Simulation summary

ωB97X-D3(BJ) gives the pre-reaction complex of the gas-phase protolysis SnClF + HF → SnF₂ + HCl (singlet state) a H–Cl distance (bond formed in the reaction) of 2.19 Å and a Mayer bond index of the H-Cl bond that the reaction creates of 0.10. ωB97X-D3(BJ) gives the gas-phase protonolysis TS for SiH₂Cl₂ + CH₃C(O)OH → SiH₂ClOC(CH₃)(O) + HCl (via the spin-singlet route) a H-Cl distance (forming bond) of 1.98 Å and a Mayer bond order (MBO) of the H–Cl bond being formed of 0.20. ωB97X-D3(BJ) predicts that the product complex of the gas-phase silylation IrCl3 + SiH2Cl2 → Ir(SiHCl2)Cl2 + HCl (triplet) has a H–Cl distance (bond formed in the reaction) of 1.30 Å and a Mayer bond index of the H-Cl bond that the reaction creates of 0.90. ωB97X-D3(BJ) predicts that the pre-reaction complex of the gas-phase protolysis Al(CH₃)₂Cl + PH₃ → Al(CH₃)₂(PH₂) + HCl (singlet state) has a H–Cl distance (bond formed in the reaction) of 3.59 Å and a Mayer bond index of the H-Cl bond that the reaction creates of 0.00. ωB97X-D3(BJ) gives the gas-phase protonolysis TS for WO₂Cl₂ + HBr → WO₂BrCl + HCl (via the spin-singlet route) a H-Cl distance (forming bond) of 1.63 Å and a Mayer bond order (MBO) of the H–Cl bond being formed of 0.37. ωB97X-D3(BJ) predicts that the gas-phase protolysis SiCl4 + CH3CH2OH → SiCl3OCH2CH3 + HCl has a H-Cl distance (new bond, second product) of 1.28 Å and a Mayer bond order between the newly bonded H and Cl atoms in the second product of 0.99. ωB97X-D3(BJ) gives the gas-phase protonolysis TS for Ti(CH₃)Cl₃ + H₂O₂ → Ti(CH₃)(OOH)Cl₂ + HCl (via the spin-singlet route) a H-Cl distance (forming bond) of 1.44 Å and a Mayer bond order (MBO) of the H–Cl bond being formed of 0.65. ωB97X-D3(BJ) predicts that the reactant complex of the gas-phase protolysis SnCl2 + PH3 → Sn(PH2)Cl + HCl (singlet) has a H–Cl distance (bond formed in the reaction) of 3.25 Å and a Mayer bond index of the H-Cl bond that the reaction creates of 0.00. ωB97X-D3(BJ) gives the gas-phase protonolysis TS for Ta(OH)₃Cl₂ + H₂O → Ta(OH)₄Cl + HCl (via the spin-singlet route) a H-Cl distance (forming bond) of 1.36 Å and a Mayer bond order (MBO) of the H–Cl bond being formed of 0.78. ωB97X-D3(BJ) gives the pre-reaction complex of the gas-phase protolysis MoO(OH)₃Cl + H₂O → MoO(OH)₄ + HCl (singlet state) a H–Cl distance (bond formed in the reaction) of 3.06 Å and a Mayer bond index of the H-Cl bond that the reaction creates of 0.00. ωB97X-V gives the reactant complex of the gas-phase protolysis ReCl5 + (CH3)3CNH2 → Re((CH3)3CNH)Cl4 + HCl (triplet) a H–Cl distance (bond formed in the reaction) of 2.63 Å and a Mayer bond index of the H-Cl bond that the reaction creates of 0.00. ωB97X-D3(BJ) gives the reactant complex (RC) of SnCl₂ + CH₃CH(CH₃)OH → Sn(CH₃CH(CH₃)O)Cl + HCl, a gas-phase protolysis (singlet state) a H–Cl distance (bond formed in the reaction) of 2.51 Å and a Mayer bond index of the H-Cl bond that the reaction creates of 0.05. ωB97X-D3(BJ) predicts that the pre-reaction complex of the gas-phase protolysis W(NH₂)Cl₅ + NH₃ → W(NH₂)₂Cl₄ + HCl (singlet state) has a H–Cl distance (bond formed in the reaction) of 2.26 Å and a Mayer bond index of the H-Cl bond that the reaction creates of 0.06.